First-principles data

Calculations on LaYW2N6 (Pc) with r2SCANh yield a volume of 12.5 Å³ per atom.
With r2SCAN+rVV10, we obtain for LaAsSe (Pnma, #62) a density of 6.36 g/cm³, an energy above competing phases of 13 meV/atom, a cohesive energy of 5.13 eV/atom and a states at Fermi level of 0.00 per eV per atom.